Calculated properties

## trigonal strontium zinc tantalate [P-3m1, no. 164]
r2SCAN with the gap of HSE06, with independent particles results
highest principal refractive index at 450 nm: 2.07